{"formula": "Cs3Hg2F7", "sg": "I4/mmm", "xc": "DFT-r2SCAN", "nearest neighbours (Hg–F) [Å]": 2.25, "nearest neighbours (Cs–F) [Å]": 2.94}
{"formula": "C6H10N3O6PZn", "sg": "P-1", "xc": "r2SCAN+rVV10", "nearest neighbours (P–O) [Å]": 1.52, "nearest neighbours (Zn–O) [Å]": 1.91}
{"formula": "Co-Ni-Pd compound CoNiPd14", "sg": "Amm2", "xc": "DFT-r2SCAN", "nearest neighbours (Co–Pd) [Å]": 2.66, "nearest neighbours (Ni–Pd) [Å]": 2.66, "nearest neighbours (Pd–Pd) [Å]": 2.71}
{"formula": "La-Mg-Ga compound LaMgGa3", "sg": "Cmcm", "xc": "DFT-r2SCAN", "nearest neighbours (Ga–Ga) [Å]": 2.45, "nearest neighbours (Mg–Ga) [Å]": 2.71, "nearest neighbours (La–Ga) [Å]": 3.27}
{"formula": "dysprosium silver silicide (DyAgSi)", "sg": "P-62m", "xc": "DFT-r2SCAN", "nearest neighbours (Ag–Si) [Å]": 2.68, "nearest neighbours (Dy–Si) [Å]": 2.93}
{"formula": "BrFGa", "sg": "P-1", "xc": "r2SCAN+rVV10", "nearest neighbours (Ga–F) [Å]": 1.88, "nearest neighbours (Ga–Br) [Å]": 2.37}
{"formula": "Ta-Co-Pd compound Ta2Co2Pd", "sg": "P4/mbm", "xc": "DFT-r2SCAN", "nearest neighbours (Ta–Co) [Å]": 2.46, "nearest neighbours (Co–Pd) [Å]": 2.70}
{"formula": "MgCoMnO4", "sg": "P2/m", "xc": "r2SCAN+U", "nearest neighbours (Mn–O) [Å]": 1.90, "nearest neighbours (Mg–O) [Å]": 2.08, "nearest neighbours (Co–O) [Å]": 2.12}
{"formula": "BCNiSc", "sg": "P4/nmm", "xc": "DFT-r2SCAN", "nearest neighbours (B–C) [Å]": 1.48, "nearest neighbours (Ni–B) [Å]": 2.05, "nearest neighbours (Sc–C) [Å]": 2.22}
{"formula": "Zr-Nb compound ZrNb3", "sg": "Immm", "xc": "DFT-r2SCAN", "nearest neighbours (Nb–Nb) [Å]": 2.78, "nearest neighbours (Zr–Nb) [Å]": 2.96}
{"formula": "barium copper zinc silicide (BaCuZnSi2)", "sg": "I-4m2", "xc": "DFT-r2SCAN", "nearest neighbours (Si–Si) [Å]": 2.49, "nearest neighbours (Cu–Si) [Å]": 2.55, "nearest neighbours (Zn–Si) [Å]": 2.55, "nearest neighbours (Ba–Si) [Å]": 3.34}
{"formula": "FeIr2Pt", "sg": "P2/m", "xc": "DFT-r2SCAN", "nearest neighbours (Fe–Ir) [Å]": 2.70, "nearest neighbours (Ir–Pt) [Å]": 2.70}